Simulation summary

r2SCAN gives niobium at the coincidence-lattice interface of copper (111) with the tantalum-terminated (0001) face of WC-type TaN (most stable site, one solute atom per 0.66 nm², matched at 4:3 surface cells, rotated by 30°, TaN strained by -0.6% and -0.6%) (remark: an idealized interface, with no sites tried inside the TaN) a d_min(Nb-Cu) at the Nb solute of 2.49 Å, a d_min(Nb-Ta) at the Nb solute of 2.59 Å, a QTAIM charge of the Nb solute of 0.85 e, a Hirshfeld magnetic moment on the Nb solute atom of 0.00 Bohr magnetons and a Voronoi polyhedral volume of the Nb solute atom of 13.7 Å3.